Compound  Symmetry  Method  ΔH<sub>f</sub> [eV/atom]
Ta<sub>2</sub>MoRh  No. 123  RPA@r²SCAN  -0.34